First-principles data

r2SCAN+rVV10 run on Au(111) on a RbSmSe2(0001) substrate finished: shortest nearest-neighbor distance across the interface = 3.39 Å, interface dipole = 3.23 eV
r2SCAN+rVV10 run on CoPt(001) on a MgGeN2(010) substrate finished: shortest nearest-neighbor distance across the interface = 1.96 Å, interface dipole = 0.330 eV
r2SCAN+rVV10 run on CrB4(100) on a Cu(110) substrate, lattice match 4 finished: shortest nearest-neighbor distance across the interface = 2.07 Å
r2SCAN+rVV10 run on MgB2(10-10) on a Na2HgO2(001) substrate, lattice match 4 finished: shortest nearest-neighbor distance across the interface = 1.29 Å, interface dipole = 1.43 eV